Calculated properties

## tetragonal MgPt6Al in P4/mmm, neutral magnesium-on-platinum antisite defect (MgPt) (next to 4 Al and 8 Pt), 32-atom cell
DFT-PBEsol results
average DOS within approximately ±0.4 eV of the Fermi level: 0.624 states/eV per atom

## orthorhombic MgPb2S3 in Immm, (010) surface, 11.5 Å film
DFT-HSE06 results
EA: 2.97 eV

## orthorhombic La3ScO6 in Amm2, nitrogen substituting for oxygen (NO) (next to 2 Sc), 1 in 18
DFT-r2SCAN results
M_tot per cell: 1 Bohr magnetons
maximum local spin moment: 0.694 Bohr magnetons

## tetragonal Sc3PdGaSn in I4/mmm
DFT-HSE06 results
average DOS within approximately ±0.4 eV of the Fermi level: 0.546 states/eV per atom
energy of mixing ΔE_mix (reference states: Sc3PdGa2 and Sc3PdSn2, both in space group P4/mmm): 21.59 meV per atom

## tetragonal Ti5AlSb2 in I4/mcm, (101) surface, 4.6 Å film
vdW-DF-cx results
average DOS within approximately ±0.2 eV of the Fermi level: 1.479 states/eV per atom

## tetragonal YAu2Ga2 in P4/nmm, (100) surface, 10.6 Å film
r2SCAN+SOC results
remark: doubtful: it includes the strain energy of another functional's geometry
surface energy: 1.18 J/m²

## orthorhombic HfSnS4 in Imma
DFT-PBEsol results
volume: 22.8 A^3/atom

## triclinic Pb5SnSSe5 in P1, neutral sulfur-on-selenium antisite defect (SSe) (site 3 of 5), 36-atom cell
optB88-vdW results
calculated maximum gap around the Fermi energy: 0.333 eV
calculated energy gap between occupied and unoccupied states: 0.333 eV

## tetragonal Sc4TiAs5 in I4/m
vdW-DF-cx results
remark: doubtful: it includes the strain energy of another functional's geometry
ΔEf: -1.31 eV per atom

## monoclinic La6PS5 in C2/m, (010) surface, 6.2 Å film
DFT-r2SCAN results
work function: 2.07 eV

## monoclinic ordered YSc0.5Ga0.5N2 in C2/m, neutral yttrium vacancy (VY), 32-atom cell
DFT-PBEsol results
remark: doubtful
M_tot per cell: 0.418 Bohr magnetons
maximum local spin moment: 0.157 Bohr magnetons

## triclinic Ti7VC2N6 in P1, neutral titanium vacancy (Vac_Ti) (site 7 of 7), 32-atom cell, from the pure elements
DFT-r2SCAN results
formation enthalpy: 5.14 eV

## cubic Ba2YPdO6 in Fm-3m, zirconium substituting for yttrium (ZrY), 1 in 4
DFT-HSE06 results
remark: doubtful: the cells may be in different spin or electronic states, so their differences needn't come from the stated change
average DOS within approximately ±0.4 eV of the Fermi level: 0.457 states/eV per atom

## RbK2I3 in P-3m1
HSE03 results
calculated energy gap: 4.63 eV

## TiTaNb2N4 in P4mm
DFT-PBEsol results
C33: 545.6 GPa
C44: 111.0 GPa
isotropic Poisson ratio (VRH): 0.294
polycrystalline longitudinal elastic wave velocity vl: 7.492 km s⁻¹
transverse sound velocity vt of the polycrystalline aggregate: 4.049 km s⁻¹
Debye temperature ΘD from the average sound velocity: 619.7 K

## orthorhombic RhAsS in Pca21, (010) surface, 17.3 Å film
DFT (LDA) results
ionization potential: 5.10 eV